| formula | case | functional | remark | distance from 6-fold coordinated niobium to the nearest oxygen atom [angstrom] | max. Nb-O distance (Nb CN = 6) [angstrom] | Nb–F distance, CN(Nb) = 6 [angstrom] | Nb–Cl distance, CN(Nb) = 6 [angstrom] |
|---|---|---|---|---|---|---|---|
| monolayer of NbOI2-type NbOFCl (Cl and F on alternate bridges, with the metals paired across Cl) | relaxed from a polar initial structure | r2SCAN+rVV10 | not checked against measurements; another form is lower than the polar one | 1.82 | 2.03 | 2.10 | 2.43 |